Simulation summary

1. rhombohedral LiTaF6 in R-3: r2SCAN size of the Ta NMR quadrupolar coupling CQ 53.8 MHz, highest Ta NQR frequency 11.5 MHz, principal EFG component Vzz at the F site 4.98 ×10²¹ V/m², η of the EFG at F 0.09